First-principles data

Task: estimate the r²SCAN+rVV10, against HSE06's band edges result for a substitutional thallium impurity at the lead site (TlPb) in Pb2BrCl3 (C2/m, monoclinic).
Answer: ionisation energy of the defect's deepest level with respect to the closer band edge 1.35 eV, donor transition level below the conduction band minimum 2.57 eV and dopant acceptor ionisation energy from the valence-band edge 1.35 eV

Task: estimate the HSE06 result for SnCs2Ge3O9 (P63/m, hexagonal).
Answer: calculated electronic band gap 4.68 eV

Q: What does r2SCAN give for the (101) surface of LiNiMnO4 (Imma)?
A: The specific surface energy is 1.27 J m-2.

Task: estimate the r²SCAN+U result for Ni9ZnO10 (P-1, triclinic).
Answer: bulk modulus K 211 GPa

Q: What does HSE06 give for InRb3S3 (C2/m, monoclinic)?
A: The calculated minimum direct band gap is 3.39 eV, the calculated energy gap including spin-orbit interaction is 3.35 eV, the density is 3.21 g/cm^3 and the energy relative to competing phases is -39 meV atom⁻¹.

Task: estimate the PBEsol result for the Hf2YB6(11-26) surface (P6/mmm, hexagonal).
Answer: specific surface energy 3.10 J m-2

Q: What does RPBE give for the CdSr(110) surface (Pm-3m, cubic) (remark: relaxed again to a volume 9% larger than its try's)?
A: The DFT-RPBE adsorption energy E_ads of H is -0.27 eV.

Task: estimate the harmonic phonons (r²SCAN+U, with PBEsol+U's Born charges) result for V3CaO8 (C2/m, monoclinic).
Answer: minimum Γ-point optical phonon frequency using r2SCAN with a Hubbard U correction (imaginary modes negative) 88 cm^-1, highest Γ-point phonon frequency without LO-TO splitting (r2SCAN+U) 975 cm^-1, min ωph(q) over cell-doubling q (r2SCAN+U, < 0 if imaginary) -32 cm^-1, frequency of the most unstable phonon mode from r²SCAN+U (negative, or 0 if all modes are stable) -32 cm^-1 and upper limit of the r²SCAN+U phonon spectrum 1009 cm^-1

Task: estimate the r²SCAN0 result for RhAl7Y8O24 (P-1, triclinic).
Answer: calculated electronic band gap 5.92 eV

Task: estimate the PBEsol result for rock-salt ZrN.
Answer: bulk modulus K 270 GPa
In experiments on ZrN (Fm-3m), the bulk modulus is 248 GPa.

Task: estimate the r²SCANh result for Sr2Zr7O16 (R-3).
Answer: magnetic moment per atom 0.00 μB per atom

Task: estimate the r2SCAN result for YRu2 (P63/mmc).
Answer: atomic volume 17.6 Å³ per atom

Task: estimate the r²SCAN+U result for Mn2Ni3Li5O10 (P-1, triclinic).
Answer: enthalpy of formation -1.85 eV/atom

Task: estimate the r²SCAN+rVV10 result for Sr7PbBi2O2 (I4/mmm) (no spin).
Answer: atomic volume 29.5 Å³ per atom

Task: estimate the r2SCAN result for interstitial Li in α-NbO2 (I41/a).
Answer: effective volume of one added lithium atom 3.7 Å3 and change in total magnetic moment of the cell on adding one Li atom 0.00 μB

Task: estimate the r2SCAN result for AlTi3N2 (P63/mmc) (no spin).
Answer: density 4.64 g/cm^3, cohesive energy of the solid 6.04 eV/atom and DOS at EF 0.50 per eV per atom

Q: What does r2SCAN give for the Mo2Nb6Hf(010) surface (C2/m, monoclinic)?
A: The non-dissociative H2O adsorption energy with the r2SCAN functional is -0.88 eV.

Task: estimate the r2SCAN result for ZrScN2 (P4/mmm, tetragonal).
Answer: surface energy of the easiest face's energetically favored termination at the upper limit of the N chemical potential 1.55 J m-2

Task: estimate the HSE06 result for Ti12Hf4CaBa15O48 (R3m, rhombohedral).
Answer: magnetic moment per atom 0.00 μB per atom

Q: What does PBEsol give for the TaHf4N4(001) surface (I4/m, tetragonal)?
A: The specific surface energy is 1.85 J m-2.

Q: What does r²SCANh give for MoW11Zn12O48 (C2, monoclinic)?
A: The calculated electronic band gap is 4.03 eV.

Task: estimate the r²SCAN+rVV10 result for Zn5SeS4 (R3m).
Answer: shear modulus 34 GPa and E 89 GPa

Q: What does r2SCAN give for Ga11Fe4Mn9 (Cmmm, orthorhombic) (remark: the magnetic order is undecided)?
A: The magnetic moment per atom is 0.15 μB per atom.

Q: What does r2SCAN give for the (10-11) surface of Ba3CoN3 (P63/m)?
A: The specific surface energy is 0.54 J m-2.

Task: estimate the r2SCAN result for the TaInS2(0001) surface (P-6m2, hexagonal) (remark: on (0001), next to In).
Answer: r2SCAN H2(g) dissociative chemisorption barrier 1.654 eV, r2SCAN saddle-point energy for H2 dissociation 1.65 eV and r²SCAN co-adsorption energy of adjacent H2 fragments 1.29 eV

Q: What does r2SCAN give for Pt3Pd2Nd (P6/mmm, hexagonal)?
A: The shear modulus is 71 GPa and the E is 189 GPa.

Task: estimate the r2SCAN result for the Nb3GaO9(110) surface (Pmc21, orthorhombic).
Answer: specific surface energy 0.89 J m-2

Q: What does r2SCAN give for the RuCoNb(112) surface (I4mm, tetragonal)?
A: The specific surface energy is 2.62 J m-2.

Q: What does r2SCAN give for SnPb3Zr5 (P63/mcm, hexagonal)?
A: The shear modulus is 63 GPa and the E is 156 GPa.

Task: estimate the r²SCAN, against HSE06's band edges result for a substitutional silver impurity at the magnesium site (AgMg) in rock-salt MgSe (Fm-3m, cubic).
Answer: acceptor charge transition level referenced to the VBM 0.89 eV and ionisation energy of the defect's deepest level with respect to the closer band edge 0.89 eV

Task: estimate the r²SCANh result for Ti7Zn16SiO32 (C2/m, monoclinic).
Answer: calculated electronic band gap 2.86 eV

Q: What does r2SCAN give for the Ga2Ru2BaB(001) surface (P4/mmm, tetragonal)?
A: The specific surface energy is 0.94 J m-2.